* GeSi5N8 [Pm], point defect O_N (site 1 of 8), 1 of 24 replaced: GGA-PBE calculated largest energy gap near the Fermi level 3.947 eV, calculated HOMO-LUMO energy gap ΔE_HL 0.000 eV
* PbSnBr4, isolated sheet: GGA-PBE (remark: doubtful: a reported test of magnetic order or of stability may not show what is said of it) cell length a 4.432 Å, unit-cell parameter b 7.676 Å
* tantalum diphosphide [C2/m], (100) facet, film 15.4 angstroms in thickness: LAK WF 3.8 eV
* MnFe5 [C2/m], (100) facet, film 10.2 angstroms in thickness: GGA-PBEsol density of states N(E) averaged over approximately E_F ± 0.2 eV 1.162 states/eV per atom, spin polarisation near the Fermi level 30.69 %, largest local spin magnetic moment μ_spin 2.450 μ_B
* AgCuF4 [P21/c], isolated sheet, 1 monolayer: PBE+D2 (remark: doubtful: the gap is so narrow that the bands may be crossed or inverted) calculated E_g 0.1 eV
* Si9Ge3N16 [P1], neutral point defect Ge_Si (site 9 of 9), 28 atoms/cell: r²SCAN calculated largest energy gap near the Fermi level 4.201 eV, calculated HOMO-LUMO energy gap ΔE_HL 4.201 eV
* Ga2AlP3 [Cc]: r²SCAN volume 20 Å3/atom
* AsVO4 [Cmcm]: LDA+U magnetic moment 0.3 Bohr magnetons per atom
* LuYO3 [P3m1]: HSE06@PBE calculated E_g 5.9 eV
* SnSiC2 [P63mc], neutral point defect Si_i, 32 atoms/cell: GGA-PBE maximum change in position of a host atom 1.175 Å
* SnGe5Si2 [R3m]: GGA-PBE cell length a 4.095 Å, c-axis lattice parameter 40.31 Å
* Mg2SnSe3 [Immm]: r²SCAN cell length a 3.981 Å, unit-cell parameter b 5.770 Å, c-axis lattice parameter 12.07 Å
* Te2As2S [C2/m], (010) facet, film 5.8 angstroms in thickness: GGA-PBE average nearest-neighbor distance ⟨d_NN⟩ 2.456 Å, geometric slab thickness excluding atomic radii 4.268 Å, shortest interatomic distance 2.240 Å
* AlB2-type titanium diboride [P6/mmm], neutral point defect V_B, 24-atom supercell, Ti-rich conditions: MACE-MPA-0 (machine-learned potential) formation energy E_f 1.2 eV
* Ga2AlN2P [Cm]: MACE-MPA-0 (machine-learned potential) E_form -0.5 eV per atom
* BiSbTe3 [R3m], isolated sheet, 3 monolayers: HSE06@PBE calculated E_g 0.6 eV